First-principles data

baddeleyite (zirconium dioxide), chlorine–fluorine defect pair (Cl(O)–F(O)), charge -1, spin 1/2, on the O site with 3 Zr at a mean 2.09 Å and the O site with 3 Zr at a mean 2.09 Å, about C1 symmetry
functional: r2SCAN on HSE06 geometries
remark: this charge is never the stable one
total chlorine spin population: 0.01 electrons
total fluorine spin population: 0.00 electrons
total oxygen spin population: 0.29 electrons
total zirconium spin population: 0.70 electrons

silicon-I, selenium–chlorine defect pair (Se(Si)–Cl(i)), charge 0, spin 1/2, about Cs symmetry
functional: r2SCAN on HSE06 geometries
remark: probably depends on the cell's size; sensitive to the k-mesh
total chlorine spin population: 0.02 electrons
total selenium spin population: 0.03 electrons
total silicon spin population: 0.95 electrons